Calculated properties

- amorphous In-Ga oxide (In:Ga = 1:2), O atom (bonded to 1 In and 2 Ga; 3.44 Å from the defect) at interstitial H (charge -1; as H on metal; nearest metals Ga at 1.7 Å, In at 1.9 Å, In at 2.4 Å, Ga at 2.9 Å and Ga at 3.4 Å): LAK on r2SCAN geometries (remark: such values missed their lab check; a learned potential made the glass; usually not the lowest form at this charge) quadrupole coupling C_Q of ¹⁷O 4.63 MHz